Compound; Space group; System; Functional; Remark; Surface energy σ [J m⁻²]
Mg2Zn3S2Te3; R3m, rhombohedral; (11-20) surface plane, 6.3 Å slab; SevenNet-l3i5 (machine-learned potential); -; 0.27
Fe6CoPt2Ni; P4mm, tetragonal; (1 1 0) surface plane, 3.8 Å slab; HSE06; doubtful: it includes the strain energy of another functional's geometry; 2.07
Au3Ag4; Immm; (010) surface, 6.1 Å film; r2SCAN; -; 1.08
ScSe (scandium monoselenide); P63/mmc, hexagonal; (11-20) surface plane, 3.7 Å slab; vdW-DF-cx; -; 0.84